| Formula | Case | Theory | Result |
|---|---|---|---|
| gaseous NHBr2⁻ | doublet, in loosely held pieces, anion of: dibromoamine | ωB97X-D3(BJ) | zero-point vibrational energy 0.358 eV |
| gaseous AgI | name: silver monoiodide | ωB97X-D3(BJ) | zero-point vibrational energy 0.013 eV; vibrational constant ωe 217 1/cm |